DFT results

r2SCAN+rVV10 run on BiThTe (P4/nmm, #129) finished: modulus of elasticity in shear = 31.7 GPa, Young's modulus (Y) = 83 GPa
r²SCAN run on HfZrSb (Pnma, #62) finished: modulus of elasticity in shear = 53 GPa, Young's modulus (Y) = 139 GPa
r²SCAN run on LaPdAl3 (I4mm, #107) finished: modulus of elasticity in shear = 47 GPa, Young's modulus (Y) = 119 GPa
r²SCAN run on HfZrN (P3m1, #156) finished: modulus of elasticity in shear = 83 GPa, Young's modulus (Y) = 213 GPa